Crystal, Case, Theory, Remark, Binding energy Eb of the hafnium 4f7/2 level with respect to the vacuum level of the surface without adsorbates (calibrated to one measured line) [eV]
clean m-HfO2(001), "surface Hf atom (bonded to 5 O, and to 2 O of the adsorbate; 0.8 Å below the adsorbate-free surface's top heavy atom) beside reacted Si(OEt)4 (split into C6H15O3Si (on Hf and O) and C2H5O (on Hf)), areal coverage of 0.95 per square nanometer", PBEsol ΔSCF on r2SCAN+rVV10 geometries, "its lab check passed, but had no case like this; the surface is metastable, as it has a lower form; its calibration, in a metal, may not carry over; other products may be lower; less sure for a transition metal in a compound", 21.94